formula & symmetry & method & result \\
\hline
Sb2TeSe2 & R-3m & r2SCAN+rVV10 & band centre from the valence band top (filled shells, Te 5p) -2.70 eV; electrons per atom (filled shells, Se 4p) 4.4; band centre from the valence band top (filled shells, Se 4p) -2.99 eV \\
RbTl$_2$TcBr$_8$ & P2/m & r2SCAN+rVV10 & band centre from the valence band top (filled shells, Tc 4d) -3.32 eV; electrons per atom (filled shells, Br 4p) 5.3; band centre from the valence band top (filled shells, Br 4p) -2.43 eV \\
Zn$_2$SnGeAs$_4$ & I$\bar{4}$ & DFT (r2SCAN) & band centre from the valence band top (filled shells, Ge 4s) -9.58 eV; electrons per atom (filled shells, Ge 4p) 2.4; electrons per atom (filled shells, As 4s) 1.7; band centre from the valence band top (filled shells, As 4s) -10.97 eV; electrons per atom (filled shells, As 4p) 4.0; band centre from the valence band top (filled shells, As 4p) -2.94 eV \\
CsMgPuS$_3$ & Cmcm & r2SCAN+rVV10 & band centre from the valence band top (filled shells, S 3p) -2.75 eV \\
Ba$_2$CuPaS$_5$ & Cmc2$_1$ & r2SCAN+rVV10 & band centre from the valence band top (filled shells, Pa 5f) -2.07 eV; electrons per atom (filled shells, S 3p) 4.8; band centre from the valence band top (filled shells, S 3p) -2.78 eV \\
RbSr2US5 & Immm & r2SCAN+rVV10 & band centre from the valence band top (filled shells, S 3p) -1.89 eV \\
Pu$_2$H$_2$IBr$_3$ & P3m1 & r2SCAN+rVV10 & band centre from the valence band top (filled shells, I 5p) -2.67 eV; electrons per atom (filled shells, Br 4p) 5.2; band centre from the valence band top (filled shells, Br 4p) -3.62 eV \\
Rb2PdMoS4 & Fddd & r2SCAN+rVV10 & band centre from the valence band top (filled shells, S 3p) -3.34 eV \\
MgIn$_2$Te$_4$ (magnesium indium telluride) & P$\bar{4}$2m & r2SCAN+rVV10 & band centre from the valence band top (filled shells, Te 5p) -1.83 eV \\
Cs$_2$InTiI$_6$ & C2/m & r2SCAN+U+rVV10 & band centre from the valence band top (filled shells, Ti 3d) -1.95 eV; electrons per atom (filled shells, I 5p) 5.5; band centre from the valence band top (filled shells, I 5p) -2.14 eV \\
HgIn2Se3 & C2/m & r2SCAN+rVV10 & band centre from the valence band top (filled shells, Se 4p) -2.37 eV \\
BaPbGeS$_4$ & P2$_1$/m & r2SCAN+rVV10 & band centre from the valence band top (filled shells, Ge 4s) -9.92 eV; electrons per atom (filled shells, Ge 4p) 2.2; electrons per atom (filled shells, S 3p) 4.8; band centre from the valence band top (filled shells, S 3p) -1.78 eV \\
Tl4CoBr6 & Cc & r2SCAN+U+rVV10 & band centre from the valence band top (filled shells, Br 4p) -1.82 eV \\
Sb$_3$TeI$_7$ & P3m1 & r2SCAN+rVV10 & band centre from the valence band top (filled shells, Te 5p) -1.98 eV; electrons per atom (filled shells, I 5p) 5.2; band centre from the valence band top (filled shells, I 5p) -1.92 eV \\
KMgPuCl6 & P-31c & r2SCAN+U & band centre from the valence band top (filled shells, Cl 3p) -2.77 eV \\
KLiTlI$_3$ & P2$_1$/m & r2SCAN+rVV10 & band centre from the valence band top (filled shells, I 5p) -1.47 eV \\